Simulation summary

BEEF-vdW gives CoAgCuBr4 [I-4] an orientationally averaged effective hole mass (harmonic average) of 2.494 m_0, a maximum spin magnetic moment on a single atom of 2.372 μB and a mixing enthalpy with respect to I-42m Cu2CoBr4 and I-42m Ag2CoBr4 of -0.554 meV atom⁻¹.
LMBJ predicts that MgSbSe2I [C2/m] has an orientationally averaged effective hole mass (harmonic average) of 0.808 m_0.
LDA predicts that NaLi3Cl2I2 [C2] (remark: doubtful) has an orientationally averaged effective hole mass (harmonic average) of 4.917 m_0.
vdW-DF-cx predicts that Sn2HfGeO8 [Cmm2] has an orientationally averaged effective hole mass (harmonic average) of 1.594 m_0.
LDA gives Cu2CaSiTe4 [I-42m] an orientationally averaged effective hole mass (harmonic average) of 0.440 m_0, an elastic stiffness constant C11 of 68.89 GPa, an elastic stiffness constant C12 of 57.39 GPa, an elastic stiffness constant C13 of 44.89 GPa and an elastic stiffness constant C33 of 51.04 GPa.
WC gives CdMg3O4 [R-3m] (remark: doubtful) an orientationally averaged effective hole mass (harmonic average) of 0.967 m_0.
r2SCAN+SOC gives InSiTe3 [C2/m] an orientationally averaged effective hole mass (harmonic average) of 0.312 m_0.
r²SCAN gives Mg3CdTe4 [Pmm2] an orientationally averaged effective hole mass (harmonic average) of 0.411 m_0.
GGA-PBEsol gives Be4ZnSSe4 [I-4m2] an orientationally averaged effective hole mass (harmonic average) of 0.412 m_0, a polycrystalline shear modulus in the Voigt-Reuss-Hill approximation of 48.26 GPa, a Hill Young's modulus E_H of 120.4 GPa, an elastic stiffness constant C11 of 151.5 GPa and an elastic stiffness constant C12 of 28.57 GPa.
r²SCAN gives AlGaCaS4 [P4/nbm] an orientationally averaged effective hole mass (harmonic average) of 0.797 m_0.
LDA predicts that Zr4S5Se3 [Pm] has an orientationally averaged effective hole mass (harmonic average) of 0.297 m_0.
GGA-PBEsol predicts that In2MnS2Se2 [P1] has an orientationally averaged effective hole mass (harmonic average) of 0.334 m_0, a polycrystalline shear modulus in the Voigt-Reuss-Hill approximation of 15.32 GPa, a Hill Young's modulus E_H of 39.36 GPa, a maximum spin magnetic moment on a single atom of 4.098 μB, a VRH Poisson's ratio of 0.285 and a longitudinal acoustic velocity (polycrystalline average) of 3.286 km/s.